Calculated properties

ScCsGe2Br8 (space group P-3, no. 147) by r2SCAN+rVV10 => average electron effective mass 3.60 m₀
Ti2CaO5 (space group Cmcm, no. 63) by r²SCAN => average electron effective mass 2.60 m₀